Calculated properties

Calculations on O2 on V(110) precovered with 3/4 ML O under -4.8% strain with HSE06 (VASP) yield a ΔE‡(O2 dissociation) of 0.17 eV, an O2 dissociative chemisorption energy of -5.13 eV and a work function before O2 adsorption of 6.12 eV.
Calculations on O2 on Ru(0001) in the presence of 1/2 ML of O adatoms with HSE06 (our DFT code) yield a ΔE‡(O2 dissociation) of 0.86 eV, an O2 dissociative chemisorption energy of -3.42 eV and a work function before O2 adsorption of 6.05 eV.
With the mean of r2SCAN and BEEF-vdW, we obtain for O2 on Al(111), with oxygen at 1/2 ML a ΔE‡(O2 dissociation) of 0.00 eV, an O2 dissociative chemisorption energy of -10.1 eV and a work function before O2 adsorption of 4.18 eV.
With PET-MAD (a learned potential), we obtain for O2 on Pt(111) at +2% strain, with oxygen at 1/2 ML a ΔE‡(O2 dissociation) of 0.077 eV and an O2 dissociative chemisorption energy of -2.18 eV.
With PET-MAD (a learned potential), we obtain for O2 on Os_ML/Re(0001) (ε = -4.9%, θO = 1/2 ML) a ΔE‡(O2 dissociation) of 0.00 eV and an O2 dissociative chemisorption energy of -4.92 eV.
With PET-MAD (a learned potential), we obtain for O2 on W(110) precovered with 1/2 ML O under +2% strain a ΔE‡(O2 dissociation) of 0.00 eV and an O2 dissociative chemisorption energy of -8.79 eV.
With PET-MAD (a learned potential), we obtain for O2 on Au(111) in the presence of 1/4 ML of O adatoms a ΔE‡(O2 dissociation) of 0.90 eV and an O2 dissociative chemisorption energy of -0.251 eV.
Calculations on O2 on Rh(111), bare with BEEF-vdW (VASP) yield a ΔE‡(O2 dissociation) of 0.00 eV, an O2 dissociative chemisorption energy of -3.27 eV and a work function before O2 adsorption of 5.27 eV.
Calculations on O2 on Nb(110) at -2% strain, with oxygen at 1/2 ML with the mean of r2SCAN and BEEF-vdW yield a ΔE‡(O2 dissociation) of 0.00 eV, an O2 dissociative chemisorption energy of -8.32 eV and a work function before O2 adsorption of 5.19 eV.
With PET-MAD (a learned potential), we obtain for O2 on a Pd monolayer on Ti(0001) with 3/8 ML of preadsorbed O away from the pair a ΔE‡(O2 dissociation) of 0.00 eV and an O2 dissociative chemisorption energy of -4.17 eV.
Calculations on O2 on Pd(111), with oxygen at 1/2 ML with the mean of r2SCAN and BEEF-vdW yield a ΔE‡(O2 dissociation) of 1.9 eV and an O2 dissociative chemisorption energy of 0.691 eV.
Calculations on O2 on a one-atom-thick Os overlayer on Ru(0001) in the presence of 3/4 ML of O adatoms with PET-MAD (a learned potential) yield a ΔE‡(O2 dissociation) of 0.00 eV and an O2 dissociative chemisorption energy of -4.69 eV.
Calculations on O2 on O-precovered 1 ML Re/V(110) (3/4 ML O, -4.8% strain) with PET-MAD (a learned potential) yield a ΔE‡(O2 dissociation) of 0.00 eV and an O2 dissociative chemisorption energy of -5.38 eV.
Calculations on O2/Cu(111) (clean surface, strain ε = -4%) with the mean of r2SCAN and BEEF-vdW yield a ΔE‡(O2 dissociation) of 0.00 eV, an O2 dissociative chemisorption energy of -2.59 eV and a work function before O2 adsorption of 5.07 eV.
With BEEF-vdW (Quantum ESPRESSO), we obtain for O2 on Re_ML/W(110) (ε = -4.8%, θO = 3/4 ML) a ΔE‡(O2 dissociation) of 0.14 eV and an O2 dissociative chemisorption energy of -3.81 eV.
With PET-MAD (a learned potential), we obtain for O2 on Os(0001), with oxygen at 3/8 ML, beside the pair a ΔE‡(O2 dissociation) of 0.00 eV and an O2 dissociative chemisorption energy of -5.67 eV.
With the mean of r2SCAN and BEEF-vdW, we obtain for O2 on a monolayer of Cd on W(110), with oxygen at 1/4 ML (remark: a saddle wasn't confirmed) a ΔE‡(O2 dissociation) of 0.00 eV, an O2 dissociative chemisorption energy of -3.29 eV and a work function before O2 adsorption of 4.74 eV.
With PET-MAD (a learned potential), we obtain for O2 on a one-atom-thick Rh overlayer on Ru(0001) in the presence of 1/4 ML of O adatoms a ΔE‡(O2 dissociation) of 0.00 eV and an O2 dissociative chemisorption energy of -4.35 eV.
Calculations on O2 on Ir(111) in the presence of 1/4 ML of O adatoms with the mean of r2SCAN and BEEF-vdW yield a ΔE‡(O2 dissociation) of 0.00 eV, an O2 dissociative chemisorption energy of -2.33 eV and a work function before O2 adsorption of 5.84 eV.
Calculations on O2 on Re(0001) precovered with 3/4 ML O under -4% strain with BEEF-vdW (VASP) yield a ΔE‡(O2 dissociation) of 0.42 eV, an O2 dissociative chemisorption energy of -5.48 eV and a work function before O2 adsorption of 6.63 eV.
Calculations on O2 on a one-atom-thick Rh overlayer on Ir(111) in the presence of 1/4 ML of O adatoms with r2SCAN (our DFT code) yield a ΔE‡(O2 dissociation) of 0.00 eV, an O2 dissociative chemisorption energy of -3.16 eV and a work function before O2 adsorption of 5.77 eV.
With the mean of r2SCAN and BEEF-vdW, we obtain for O2 on Co(0001) in the presence of 1/4 ML of O adatoms a ΔE‡(O2 dissociation) of 0.00 eV and an O2 dissociative chemisorption energy of -3.14 eV.
With PET-MAD (a learned potential), we obtain for O2 on Ru(0001) covered by a single atomic layer of Pt (no coadsorbates) a ΔE‡(O2 dissociation) of 0.00 eV and an O2 dissociative chemisorption energy of -2.75 eV.
Calculations on O2 on an adsorbate-free copper monolayer supported on chromium (110) at a strain of -4% with BEEF-vdW (Quantum ESPRESSO) yield a ΔE‡(O2 dissociation) of 0.00 eV, an O2 dissociative chemisorption energy of -3.02 eV and a work function before O2 adsorption of 5.11 eV.